Calculated properties

When CaHgTi2O6 (R3) is calculated with r2SCAN, the atomic volume is 11.4 A^3/atom.
We ran r²SCAN+rVV10 on HgIn2Te3Se (P1) and found that its atomic volume is 33.5 A^3/atom.
When Na3AgTe2 (Ibam) is calculated with r²SCAN+rVV10, the atomic volume is 31.4 A^3/atom.
We ran r2SCAN on Nb2O3F3 (F-43m) and found that its atomic volume is 19.4 A^3/atom.